Simulation summary

## AgSO3 in P21/c
r²SCAN results
bulk modulus B: 14.9 GPa

## orthorhombic K2SrCdBi2 in Pmc21, orthorhombic
HSE results
calculated VBM–CBM gap: 0.2 eV

## monoclinic Zr5Te in C2/m, monoclinic
r²SCAN results
energy width ΔE of the hyperbolic window: 0.00 eV
average interband dielectric loss factor ε″ over the 800–2500 nm band: 44

## Na2CaPuF8 in I-4m2
r²SCAN results
net spin moment: 0.3 Bohr magnetons per atom